- amorphous ternary oxide containing gallium and zinc in a mole ratio of 1 to 1, Zn atom (bonded to 4 O; 3.06 Å from the defect) at an O vacancy with one H 2.2 Å away (charge -1; as H on metal; the missing O was bonded to 1 Ga and 3 Zn; the metals nearest to the vacant site are Zn at 1.5 Å, Zn at 1.9 Å, Zn at 2.1 Å, Ga at 2.3 Å and Ga at 3.4 Å): HSE06 on r2SCAN geometries (remark: such values missed their lab check; a learned potential made the glass; the structure isn't a minimum in HSE06; metals trap two of the electrons; the sign means little, as η is near 1) ⁶⁷Zn quadrupole coupling constant (C_Q) 21.5 MHz
- HfZrO4 (Pc), Sc on Hf's site next to Y on Zr's site, polar orthorhombic phase, Hf and Zr in alternate (001) planes, charge -1, spin 1/2, about C1 symmetry, nucleus: Sc with 7 O at 2.11 to 2.33 Å, part of the defect, 2.12 Å from the atom with the most spin: HSE06 (remark: not checked against measurements; this charge is never the stable one) ⁴⁵Sc quadrupolar coupling constant C_Q -12.6 MHz, asymmetry parameter η 0.24